- SnBa4SiS8 in Pmc2_1: r²SCAN+rVV10 cell volume per atom 27.5 Å^3/atom